HfZrN2Se (C2/m) / r2SCAN+D3(BJ)+SOC / energy of mixing ΔE_mix (reference states: Hf2N2Se and Zr2N2Se, both in space group P-3m1) 0.193 meV/atom